According to DFT (r2SCAN), NiAl [Pm-3m] (under a constant hydrostatic pressure of 4 GPa, in tension along [111], other stresses relaxed, stress and strain counted from the hydrostatic state) (remark: past the first instability in r2SCAN) has a distance between the Ni-Al neighbours that the load stretches most (at 15% tensile strain) of 2.829 Å, a distance between the Ni-Al neighbours that the load stretches most (at 17.5% tensile strain) of 2.890 Å, a distance between the Ni-Al neighbours that the load stretches most (at 20% tensile strain) of 2.952 Å, a distance between the Ni-Al neighbours that the load stretches most (at 22.5% tensile strain) of 3.013 Å, a distance between the Ni-Al neighbours that the load stretches most (at 25% tensile strain) of 3.075 Å and a distance between the Ni-Al neighbours that the load stretches most (at 27.5% tensile strain) of 3.136 Å.